Computed values

According to PET-MAD, GdRu2P2 (001) in I4/mmm has a transition-state energy for splitting H2 by a learned potential, which relaxed the structures of 0.14 eV, an adsorption energy of whole H2 by a learned potential, which relaxed the structures of -0.16 eV and an energy of H2's fragments side by side by a learned potential, which relaxed the structures of -0.21 eV.
According to PET-MAD, Mg5Ni2Si4 (100) in C2/m has a transition-state energy for splitting H2 by a learned potential, which relaxed the structures of 0.28 eV and an energy of H2's fragments side by side by a learned potential, which relaxed the structures of -0.07 eV.